Relaxed structures from a DFT study of a recoiling Te atom in Sb2Te3; tetradymite structure, bonded to 6 Sb, 140-atom cell at 0 K, at r2SCAN+rVV10's lattice, 41° from pointing at a bonded neighbour, on a line that passes 0.9 Å from the Te atom 4.3 Å ahead

They can include metastable forms, forms that only their symmetry keeps from distorting, and reference structures, such as a clean host or a free molecule. Many lattices were held, and may come from another functional. Learned potentials proposed many of the starting structures, and made any amorphous part.

A supercell after a recoil (56 Sb and 84 Te atoms), relaxed in r2SCAN:
140
Lattice="-10.7144 -8.6604 -10.3616 -6.4286 13.6091 -10.3616 8.5715 -12.3719 -10.3616" pbc="T T T"
Te -6.434 -6.106 -27.523
Te -6.423 -3.651 -24.452
Te -2.167 -3.648 -24.476
Te -8.509 -7.388 -24.444
Te -4.234 -7.378 -24.372
Te -10.676 -3.635 -24.45
Te -12.841 0.064 -24.438
Te -6.346 -11.182 -24.204
Sb -8.553 -4.889 -22.789
Sb -4.298 -4.91 -22.777
Sb -2.179 -1.175 -22.809
Sb -4.168 -12.507 -22.662
Sb -6.371 -8.609 -22.651
Sb -10.671 -1.123 -22.719
Sb -6.418 -1.142 -22.714
Sb -2.075 -8.637 -22.587
Te -4.239 -17.204 -20.851
Te -10.68 -6.104 -20.77
Te -2.124 -6.128 -20.785
Te -12.84 -2.425 -20.769
Te -8.55 -2.412 -20.772
Te -4.287 -2.387 -20.769
Te -0.029 -2.418 -20.817
Te -10.704 1.329 -20.772
Te -6.399 1.339 -20.823
Te -2.175 1.335 -20.839
Te -6.434 -13.561 -20.74
Te -4.244 -9.886 -20.75
Te -8.551 -9.818 -20.72
Te -6.408 -6.113 -20.745
Sb -15.164 3.898 -18.954
Sb 0.043 -7.47 -18.942
Sb -4.307 -7.381 -18.875
Sb 2.016 -3.698 -18.878
Sb -13.019 -0.031 -18.853
Sb -8.554 0.063 -18.877
Sb -4.265 0.076 -18.865
Sb -0.072 0.084 -18.888
Sb -2.077 3.779 -18.922
Sb -2.142 -18.44 -18.82
Sb -4.224 -14.744 -18.762
Sb 0.033 -14.732 -18.773
Sb -8.57 -7.365 -18.783
Sb -2.148 -3.658 -18.763
Sb -6.411 -3.619 -18.767
Sb -10.452 3.902 -18.772
Sb -6.223 3.868 -18.839
Sb -6.433 -11.089 -18.734
Sb -2.084 -11.123 -18.744
Sb -10.681 -3.626 -18.714
Te -2.115 -8.751 -17.182
Te 2.013 -1.119 -17.208
Te -8.248 2.594 -17.191
Te 0.011 2.557 -17.164
Te -2.107 -16.028 -17.065
Te -6.406 -8.585 -17.1
Te 2.162 -8.598 -17.118
Te -4.259 -4.92 -17.101
Te -0.02 -4.884 -17.115
Te -10.717 -1.137 -17.149
Te -6.406 -1.149 -17.122
Te -2.144 -1.147 -17.127
Te -4.161 2.598 -17.15
Te -6.352 6.252 -17.076
Te -10.689 6.366 -17.136
Te -4.271 -12.315 -17.023
Te 0.072 -12.294 -17.031
Te -8.54 -4.853 -17.043
Te -13.933 2.16 -16.939
Te -11.29 2.581 -16.342
Te 4.287 -9.786 -14.187
Te -10.696 -6.207 -14.19
Te -12.833 -2.378 -14.198
Te -2.14 -13.53 -14.077
Te 2.124 -13.521 -14.115
Te -8.559 -9.847 -14.101
Te -4.301 -9.829 -14.092
Te -0.014 -9.793 -14.121
Te -6.418 -6.09 -14.08
Te -2.151 -6.108 -14.134
Te 2.175 -6.062 -14.113
Te -4.272 -2.42 -14.136
Te 0.046 -2.382 -14.081
Te -6.383 1.27 -14.114
Te -2.08 1.31 -14.103
Te -8.564 4.951 -14.098
Te -4.215 5.028 -14.133
Te -6.404 8.706 -14.1
Te -8.514 -2.263 -13.947
Te -10.427 1.019 -13.685
Sb 2.144 -11.015 -12.454
Sb 6.439 -11.041 -12.525
Sb 0.012 -7.329 -12.465
Sb -10.754 -3.564 -12.501
Sb -2.126 -3.605 -12.455
Sb -4.302 0.114 -12.502
Sb -6.372 3.66 -12.539
Sb -6.443 -11.088 -12.387
Sb -2.162 -11.038 -12.371
Sb -8.581 -7.356 -12.438
Sb -4.268 -7.369 -12.398
Sb 4.304 -7.358 -12.434
Sb 0.071 0.084 -12.388
Sb -2.087 3.76 -12.427
Sb -8.543 7.434 -12.431
Sb -4.259 7.479 -12.394
Sb -6.451 11.191 -12.423
Sb -6.379 -3.651 -12.337
Sb 2.142 -3.684 -12.294
Sb -9.525 -0.821 -11.681
Te -2.052 -8.542 -10.464
Te 2.222 -8.526 -10.525
Te -8.576 -4.833 -10.454
Te -4.255 2.479 -10.454
Te -4.322 9.965 -10.464
Te -6.388 -8.602 -10.388
Te -4.229 -4.888 -10.416
Te 0.002 -4.89 -10.397
Te -6.353 -1.178 -10.362
Te -2.101 -1.185 -10.398
Te -8.512 2.51 -10.368
Te -6.433 6.224 -10.434
Sb -6.45 -6.102 -8.56
Sb -4.306 -2.333 -8.558
Sb 2.129 -6.05 -8.469
Sb -2.108 1.311 -8.477
Sb -4.276 4.946 -8.476
Sb -2.106 -6.027 -8.378
Sb -0.045 -2.4 -8.425
Sb -6.352 1.303 -8.413
Te 4.444 -7.298 -6.836
Te -6.511 -3.581 -6.828
Te -4.358 7.361 -6.819
Te -2.102 -3.653 -6.692
Te 2.163 -3.663 -6.71
Te -4.229 0.074 -6.742
Te 0.009 0.051 -6.735
Te -2.121 3.774 -6.725
Te -2.17 -1.186 -3.781
Te -0.083 0.129 -0.155
